Computed values

crystal & space group & system & functional & remark & result & measured \\
\hline
La2FeRhTe6 & P21/c & - & r2SCAN+rVV10 & - & volume 28.0 Å³/atom & - \\
lithium niobium molybdenum boride LiNbMoB$_6$ & P$\bar{6}$m2, no. 187 & - & r²SCAN & - & B$_0$ 253 GPa & - \\
magnesium vanadium oxide Mg$_2$VO$_4$ & I4$_1$/amd, no. 141 & - & r2SCAN+U & - & calculated VBM–CBM gap 0.70 eV & - \\
RaBaSiO4 & Pnma & - & r²SCAN & - & energy liberated by reaction with solid H2O 0.05 eV per molecule; mass of H₂O taken up from ice in the first step relative to the material's initial mass 15.8 % & - \\
CuAl$_2$SbO$_6$ & P3, no. 143 & - & r2SCAN+rVV10 & - & density 5.57 g/cm³; E$_{hull}$ (compound itself excluded from the hull) 76 meV/atom; atomization energy per atom 5.44 eV/atom & - \\
LaMnSbTe & P4/nmm & (101) surface & r2SCAN+rVV10 & - & surface energy γ 0.71 J/m2 & - \\
SrV3NSe4 & C2/m & - & r2SCAN+rVV10 & - & volume 20.1 Å³/atom & - \\
cobalt palladium germanide CoPd$_5$Ge$_3$ & P$\bar{6}$2m, no. 189 & double counting: fixed, bands: pbesol, kelvin: 600 & PBEsol+DMFT at 600 K with a fixed double counting, paramagnetic & - & band gap of the paramagnetic state from DMFT 0.0 eV; correlation-induced mass enhancement calculated with DMFT 1.89; linear specific-heat coefficient γ (DMFT, per f.u.) 32.8 mJ/(mol K²); maximum single-axis long-lived local moment of the paramagnetic phase from DMFT 0.77 μB; largest single-axis instantaneous local moment from dynamical mean-field theory 1.51 μB & - \\
La3MoAs5 & P4bm & - & r2SCAN+rVV10 & - & net magnetic moment μ 0.00 μ_B/atom & - \\
silver aluminum oxide AgAlO$_2$ & I$\bar{4}$2d, no. 122 & - & HSE06 & - & calculated smallest valence-to-conduction band separation at the same k-point 2.64 eV; calculated E$_g$ (with SOC) 2.28 eV & AgAlO2 (β, cristobalite type): band gap = 2.83 eV \\
Mo$_3$BN$_6$ & Cmc2$_1$, no. 36 & NM calculation & r²SCAN & - & volume 10.4 Å³/atom & - \\
SbI2Cl & P-1 & light: 405, lifetime: 1, gap: HSE06, bands: semilocal & a photovoltaic cell's simulation (drift-diffusion, with HSE06's gap and AMSET on r2SCAN's bands) & - & PCE under a 405 nm laser 61.3 %; V$_{oc}$ under 405 nm laser irradiation 2.12 V; zero-bias spectral responsivity (SR) at a laser wavelength of 405 nm 326 mA/W; FF (laser, λ = 405 nm) 89 % & - \\
Ba$_2$Sr$_2$MnFeTaWO$_{12}$ & P$\bar{4}$, no. 81 & (210) slab & r²SCAN & - & surface energy γ 1.13 J/m2 & - \\
hafnium titanium nitride Hf$_3$TiN$_5$ & Cm, no. 8 & - & r²SCAN & - & net magnetic moment μ 0.00 μ_B/atom & - \\
GeTeSe & I2$_1$2$_1$2$_1$, no. 24 & - & r2SCAN+rVV10 & - & density 5.03 g/cm³; E$_{hull}$ (compound itself excluded from the hull) 21 meV/atom; atomization energy per atom 3.24 eV/atom & GeTeSe (β): density = 5.2 g/cm³ (phase obtained by shock compression) \\
gadolinium magnesium oxide Gd$_2$Mg$_2$O$_5$ & Pnma, no. 62 & - & r²SCAN & - & highest magnetic moment on any atom 6.84 μB; saturation magnetisation μ_0M_s 0.00 T; energy advantage of parallel spin alignment over the best alternative arrangement -2 meV per magnetic atom & - \\
cadmium telluride CdTe & P4$_2$/mnm, no. 136 & - & r2SCAN+rVV10 & - & calculated smallest valence-to-conduction band separation at the same k-point 1.29 eV & CdTe (zincblende, F-43m): band gap = 1.49 eV (298 K, direct) \\
gallium tin telluride Ga$_2$SnTe & R3m, no. 160 & (01$\bar{1}$5) slab & r2SCAN+rVV10 & - & surface energy γ 0.54 J/m2 & - \\
Al$_2$CO & Pna2$_1$, no. 33 & (110) slab & r²SCAN & - & valence band maximum below the vacuum level 3.70 eV & - \\
manganese iron iridium oxide MnFe$_2$IrO$_6$ & P$\bar{1}$, no. 2 & - & r2SCAN+U & - & net magnetic moment μ 0.00 μ_B/atom & - \\
Ca$_2$AlAsO$_6$ & Cc, no. 9 & NM calculation & r²SCAN & - & calculated smallest valence-to-conduction band separation at the same k-point 2.58 eV & - \\
bismuth tungsten oxide Bi$_3$WO$_7$ & P1, no. 1 & - & r2SCAN+U & with spin-orbit coupling & E$_{hull}$ (compound itself excluded from the hull) 91 meV/atom & - \\
CaAg$_3$ intermetallic & Cmcm, no. 63 & - & r²SCAN & - & density 7.01 g/cm³; atomization energy per atom 2.88 eV/atom; electronic density of states at the Fermi level N(E$_F$) 0.333 per eV per atom & - \\
NiPd$_2$Zn intermetallic & P4/mmm, no. 123 & (001) slab & r²SCAN & - & WF 4.21 eV & - \\
Y2ZrBi2Se & P63/mmc & (11-20) surface & r²SCAN & - & WF 3.64 eV & - \\
pyrite-type CoTe$_2$ & - & - & r²SCAN & - & density 8.05 g/cm³; E$_{hull}$ (compound itself excluded from the hull) 22 meV/atom; atomization energy per atom 3.23 eV/atom; electronic density of states at the Fermi level N(E$_F$) 0.27 per eV per atom & CoTe2 (marcasite, Pnnm): density = 8 g/cm³ (from X-ray cell), cohesive energy = 3.1 eV per atom (atomization enthalpy at 298 K, emf cell) \\
ZnGa2As2 & P3 & - & r2SCAN+rVV10 & - & calculated VBM–CBM gap 0.00 eV & - \\
magnesium chromium silicide MgCrSi & P4/nmm, no. 129 & - & PBEsol & - & shear modulus of elasticity 53 GPa; modulus of elasticity 134 GPa & - \\
erbium molybdenum oxide Er$_2$MoO$_5$ & C2/m, no. 12 & - & r²SCAN & - & density 8.25 g/cm³; E$_{hull}$ (compound itself excluded from the hull) 11 meV/atom & - \\
Cs$_2$HgSn intermetallic & Cmcm, no. 63 & - & HSEsol & - & volume 44.6 Å³/atom & - \\
Ca$_2$WAl intermetallic & Pmma, no. 51 & - & r²SCAN & - & density 4.11 g/cm³; E$_{hull}$ (compound itself excluded from the hull) 78 meV/atom; atomization energy per atom 4.01 eV/atom; electronic density of states at the Fermi level N(E$_F$) 0.56 per eV per atom & - \\
Ga$_2$O$_2$(SeO$_3$) & P$\bar{1}$, no. 2 & - & r2SCAN+rVV10 & - & volume 13.4 Å³/atom & - \\